First-principles data

Compound & Case & Theory & Remark & Number of free holes contributed by each dopant atom \\
\hline
BAs (space group F-43m) doped with C to 2.3×10²¹ cm⁻³ (6.25% substitution of As) & regularly spaced neutral dopants, constrained to the pristine r2SCAN cell, no SO coupling & r²SCAN & not checked against measurements & 1 \\
2H-phase MoS$_{2}$ (P63/mmc) with 2.08% Sb-for-S substitution (dopant concentration 7.7×10²⁰ cm⁻³) & bulk layered material, ordered neutral dopants, lattice constants fixed at pristine r2SCAN+rVV10 values, SOC neglected & r2SCAN on r2SCAN+rVV10 geometries & not checked against measurements; one dopant per cell can't show mixed charge states & 1 \\